Simulation summary

crystal; space group; theory; result
Co2NTi6; P2_1/c; r²SCAN; "ε″ (interband, 0.5 eV) 66; ε″ (interband, 0.75 eV) 48; ε″ (interband, 1 eV) 36; ε″ (interband, 1.25 eV) 32; ε″ (interband, 1.5 eV) 29; ε″ (interband, 2 eV) 24"
Ca2GaNi; R3m; r2SCAN+rVV10; "ε″ (interband, 0.5 eV) 65; ε″ (interband, 0.75 eV) 17; ε″ (interband, 1 eV) 14; ε″ (interband, 1.25 eV) 13; ε″ (interband, 1.5 eV) 9.7; ε″ (interband, 2 eV) 7.8"
Cu5PtZn6; Immm; r²SCAN; "ε″ (interband, 0.5 eV) 181; ε″ (interband, 0.75 eV) 53; ε″ (interband, 1 eV) 22; ε″ (interband, 1.25 eV) 11; ε″ (interband, 1.5 eV) 6.3; ε″ (interband, 2 eV) 3.0"
Co2La2Si; C2/c; r²SCAN; "ε″ (interband, 0.5 eV) 59; ε″ (interband, 0.75 eV) 47; ε″ (interband, 1 eV) 46; ε″ (interband, 1.25 eV) 37; ε″ (interband, 1.5 eV) 35; ε″ (interband, 2 eV) 29"
AuO2Pd; C2/m; r²SCAN; "ε″ (interband, 3 eV) 7.9; ε″ (interband, 5 eV) 5.5"
Sr3Zn3Bi; P63/m; r²SCAN; "ε″ (interband, 3 eV) 9.9; ε″ (interband, 5 eV) 4.6"
B2EuRh3; P6/mmm; r²SCAN; "ε″ (interband, 0.5 eV) 67; ε″ (interband, 0.75 eV) 33; ε″ (interband, 1 eV) 23; ε″ (interband, 1.25 eV) 21; ε″ (interband, 1.5 eV) 19; ε″ (interband, 2 eV) 19"
Ba7Ge3N2; Cmmm; r²SCAN; "ε″ (interband, 3 eV) 12; ε″ (interband, 5 eV) 4.3"
Sc6Sn2Sb; P-62m; r²SCAN; "ε″ (interband, 0.5 eV) 24; ε″ (interband, 0.75 eV) 24; ε″ (interband, 1 eV) 18; ε″ (interband, 1.25 eV) 19; ε″ (interband, 1.5 eV) 20; ε″ (interband, 2 eV) 16"
Cu2Sc6Zn; Immm; r²SCAN; "ε″ (interband, 3 eV) 8.9; ε″ (interband, 5 eV) 5.7"
InLi4Rh2Tl; P-4m2; r²SCAN; "ε″ (interband, 0.5 eV) 37; ε″ (interband, 0.75 eV) 45; ε″ (interband, 1 eV) 27; ε″ (interband, 1.25 eV) 16; ε″ (interband, 1.5 eV) 17; ε″ (interband, 2 eV) 11"
Au6Ga3Sr2; R-3c; r²SCAN; "ε″ (interband, 0.5 eV) 70; ε″ (interband, 0.75 eV) 76; ε″ (interband, 1 eV) 57; ε″ (interband, 1.25 eV) 37; ε″ (interband, 1.5 eV) 24; ε″ (interband, 2 eV) 19"
GaPdRh; I4mm; r²SCAN; "ε″ (interband, 3 eV) 11; ε″ (interband, 5 eV) 6.0"
Al3Mg2Pd; P6_3/mmc; r²SCAN; "ε″ (interband, 0.5 eV) 46; ε″ (interband, 0.75 eV) 38; ε″ (interband, 1 eV) 49; ε″ (interband, 1.25 eV) 48; ε″ (interband, 1.5 eV) 34; ε″ (interband, 2 eV) 32"
Ca2AuSb; Amm2; r2SCAN+rVV10; "ε″ (interband, 0.5 eV) 10; ε″ (interband, 0.75 eV) 11; ε″ (interband, 1 eV) 7.2; ε″ (interband, 1.25 eV) 5.8; ε″ (interband, 1.5 eV) 7.1; ε″ (interband, 2 eV) 14"
SrIrIn3Ga; Pmma; r²SCAN; "ε″ (interband, 3 eV) 13; ε″ (interband, 5 eV) 7.0"